When Sc2CuSe (Cmcm) (temperature: 300) is calculated with Boltzmann equation in PET-MAD, on a structure that the potential relaxed and DFT didn't (remark: without scattering by electrons; metallic, and in good metals electrons carry most of the heat; the lattice part leaves out scattering by electrons, so may be too high), the MLIP-BTE κ_l ∥ b at 300 K is 4.06 W/(m·K) and the lattice thermal conductivity κ_L in the c direction at 300 K from the phonon BTE with a machine learning interatomic potential is 9.37 W/(m·K).
When Li5Mn6O12 (P1) (temperature: 300) is calculated with Boltzmann equation in PET-OMat, on a structure that the potential relaxed and DFT didn't (remark: without scattering by spins), the MLIP-BTE κ_l ∥ b at 300 K is 3.71 W/(m·K) and the lattice thermal conductivity κ_L in the c direction at 300 K from the phonon BTE with a machine learning interatomic potential is 3.60 W/(m·K).
When Mg30ZnNiO32 (P4/mmm) (temperature: 300) is calculated with Boltzmann equation in PET-OMat, on a structure that the potential relaxed and DFT didn't (remark: without scattering by spins), the MLIP-BTE κ_l ∥ b at 300 K is 23.84 W/(m·K) and the lattice thermal conductivity κ_L in the c direction at 300 K from the phonon BTE with a machine learning interatomic potential is 23.90 W/(m·K).
We ran Boltzmann equation in PET-OMAD, on a structure that the potential relaxed and DFT didn't on Sn2Te3 (R-3m) (temperature: 300) (remark: without scattering by electrons; metallic, and in good metals electrons carry most of the heat; the lattice part leaves out scattering by electrons, so may be too high) and found that its MLIP-BTE κ_l ∥ b at 300 K is 1.92 W/(m·K) and its lattice thermal conductivity κ_L in the c direction at 300 K from the phonon BTE with a machine learning interatomic potential is 1.79 W/(m·K).
When TlCrAsO6 (C2) (temperature: 300) is calculated with Boltzmann equation in PET-OMat, on a structure that the potential relaxed and DFT didn't (remark: without scattering by spins), the MLIP-BTE κ_l ∥ b at 300 K is 4.45 W/(m·K) and the lattice thermal conductivity κ_L in the c direction at 300 K from the phonon BTE with a machine learning interatomic potential is 3.26 W/(m·K).
When Gd3ScO6 (Ia-3) (temperature: 300) is calculated with Boltzmann equation in PET-OMat, on a structure that the potential relaxed and DFT didn't (remark: without scattering by spins), the MLIP-BTE κ_l ∥ b at 300 K is 5.11 W/(m·K) and the lattice thermal conductivity κ_L in the c direction at 300 K from the phonon BTE with a machine learning interatomic potential is 5.11 W/(m·K).
When Ni4(PO4)3 (I-42d) (temperature: 300, grain: 20) is calculated with Boltzmann equation in PET-OMat, on a structure that the potential relaxed and DFT didn't (remark: without scattering by electrons or spins; metallic, and in good metals electrons carry most of the heat; the lattice part leaves out scattering by electrons, so may be too high), the MLIP-BTE κ_l ∥ b at 300 K is 4.30 W/(m·K), the lattice thermal conductivity κ_L in the c direction at 300 K from the phonon BTE with a machine learning interatomic potential is 2.97 W/(m·K) and the κ_l,avg (grain size 20 nm, 300 K, MLIP-BTE) is 1.96 W/(m·K).
When CuCrO4 (P-1) (temperature: 300, grain: 20) is calculated with Boltzmann equation in PET-OMat, on a structure that the potential relaxed and DFT didn't (remark: without scattering by spins), the MLIP-BTE κ_l ∥ b at 300 K is 2.01 W/(m·K), the lattice thermal conductivity κ_L in the c direction at 300 K from the phonon BTE with a machine learning interatomic potential is 2.45 W/(m·K) and the κ_l,avg (grain size 20 nm, 300 K, MLIP-BTE) is 1.53 W/(m·K).
We ran Boltzmann equation in PET-OMat, on a structure that the potential relaxed and DFT didn't on CuCrTeO6 (P21) (temperature: 300) (remark: without scattering by electrons or spins; metallic, and in good metals electrons carry most of the heat; the lattice part leaves out scattering by electrons, so may be too high) and found that its MLIP-BTE κ_l ∥ b at 300 K is 6.39 W/(m·K) and its lattice thermal conductivity κ_L in the c direction at 300 K from the phonon BTE with a machine learning interatomic potential is 6.43 W/(m·K).
We ran Boltzmann equation in PET-OMat, on a structure that the potential relaxed and DFT didn't on inverse spinel NiFe2O4 (Imma) (temperature: 300) (remark: without scattering by spins) and found that its MLIP-BTE κ_l ∥ b at 300 K is 20.43 W/(m·K) and its lattice thermal conductivity κ_L in the c direction at 300 K from the phonon BTE with a machine learning interatomic potential is 22.25 W/(m·K). Experimentally, NiFe2O4 (inverse spinel, Fd-3m) has a thermal conductivity of 3.8 W/(m K) (298 K, approximate value).